DD-RSH-CAM gives chlorine at the fluorine position in α-aluminum fluoride (R-3c) (remark: the carriers may be the host's own; a charge may not be stable; a further charge may be stable) a maximum stable charge state of 4 e.
r2SCAN+rVV10 with HSE06 band edges predicts that indium at the cadmium position in wurtzite cadmium selenide (P63mc) (remark: this method missed its lab check) has a maximum stable charge state of 1 e and a minimum stable charge state of 0.00 e.
hybrid DFT (HSE06) predicts that gadolinium at the silicon position in orthorhombic silicon carbodiimide nitride (Aea2) (remark: the carriers may be the host's own; a charge may not be stable; not checked against measurements) has a maximum stable charge state of 3 e.
hybrid DFT (HSE06) predicts that W on Ga's site in ZnInGaO4 (R3m) (remark: a further charge may be stable) has a maximum stable charge state of 3 e and a minimum stable charge state of 0.00 e.
r2SCAN with HSE06 band edges predicts that yttrium at the hafnium position in zircon-type hafnium silicate (remark: a further charge may be stable; this method missed its lab check) has a maximum stable charge state of 0.00 e and a minimum stable charge state of -1 e.
DD-RSH-CAM gives interstitial boron in cubic ordered InAs0.25P0.75 (P-43m) (chemically ordered alloy) (remark: a charge may not be stable; a lower state may be missing; this method missed its lab check) a maximum stable charge state of 3 e.
hybrid DFT (HSE06) gives interstitial nitrogen in monoclinic tungsten trioxide (P21/c) (remark: a lower state may be missing; a further charge may be stable; this method missed its lab check) a maximum stable charge state of 3 e and a minimum stable charge state of 0.00 e.
dielectric-dependent range-separated hybrid r2SCAN gives an adatom of Ni on free-standing monolayer 1T-PtS2 a highest stable charge state of 1 e and a lowest stable charge state of -1 e.
DD-RSH-CAM gives lanthanum at the titanium position in anatase titanium dioxide (I41/amd) (remark: a further charge may be stable; this method missed its lab check) a maximum stable charge state of 3 e and a minimum stable charge state of -1 e.
r2SCAN+rVV10 with HSE06 band edges gives lanthanum at the tungsten position in 2H-tungsten diselenide (remark: this method missed its lab check) a maximum stable charge state of 0.00 e.
hybrid DFT (HSE06) gives tin at the indium position in ZB indium arsenide (remark: this method missed its lab check) a maximum stable charge state of 1 e and a minimum stable charge state of 0.00 e.
DD-RSH-CAM predicts that rhenium at the tin position in tetragonal rutile tin dioxide has a maximum stable charge state of 3 e and a minimum stable charge state of 0.00 e.
r2SCAN with HSE06 band edges predicts that nickel at the silicon position in tetragonal ordered Ge0.25Si0.75 (P-4m2) (ordered alloy, Wyckoff position 1c coordinated by 4 Si atoms at 2.36 Å on average) (remark: a further charge may be stable; this method missed its lab check) has a maximum stable charge state of 0.00 e and a minimum stable charge state of -1 e.
dielectric-dependent range-separated hybrid r2SCAN gives substitutional V at the W site in freestanding monolayer 2H-WS2 under 4% biaxial tensile strain a highest stable charge state of 0.00 e and a lowest stable charge state of -1 e.
DD-RSH-CAM gives Sn on Hf's site in 1T-HfS2 (P-3m1) a maximum stable charge state of 0.00 e.
r2SCAN with HSE06 band edges predicts that chromium at the aluminum position in monoclinic YAl3N4 (Cm) (chemically ordered alloy, 2a site, 4 N neighbors, mean bond length 1.95 Å) (remark: this method missed its lab check) has a maximum stable charge state of 3 e and a minimum stable charge state of -1 e.